In6 Mg5 (C2/m) by r2SCAN -> bulk resistivity times mean free path along the axis where the product is largest 15.3 ×10⁻¹⁶ Ω m²